First-principles data

BaMgO2 in Pmma by r2SCAN (remark: doubtful: the cell and its end members may not have kept one structure) → mixing energy relative to BaO and MgO in the P63/mmc structure 552.0 meV/atom
MgBa3O4 in #194 by PBEsol (remark: doubtful: the cell and its end members may not have kept one structure) → mixing energy relative to BaO and MgO in the P63/mmc structure 308.2 meV/atom
BaMg7O8 in P-6m2 by r2SCAN (remark: doubtful: the cell and its end members may not have kept one structure) → mixing energy relative to BaO and MgO in the P63/mmc structure 263.6 meV/atom